| Crystal | Symmetry | System | Functional | Remark | ΔE_f [eV/atom] |
|---|---|---|---|---|---|
| SrLa2Al2Ge4 | P-1 | P-1 order | DFT-r2SCAN | - | -0.66 |
| Ir3Rh3Pt2Al8 | C2/m | - | DFT-r2SCAN | - | -1.06 |
| W3Al | P4/mmm | - | DFT-HSE06 | doubtful: it includes the strain energy of another functional's geometry | 0.15 |
| Cd3AsCl2Br | Pm | - | MACE-MPA-0 (machine-learned potential) | - | -0.78 |
| Ta3RhCo4Ir4 | P2/m | - | DFT-r2SCAN | doubtful: the cells may be in different spin or electronic states, so their differences needn't come from the stated change | -0.43 |
| Ta2Ir5RuSi4 | I4/mmm | - | DFT-r2SCAN | - | -0.62 |
| FeCoPtAu5 | Pmm2 | - | MS-PBEl | doubtful: it includes the strain energy of another functional's geometry | 0.04 |
| MgSc2Ge2 | P4/mbm | - | DFT-PBEsol | - | -0.76 |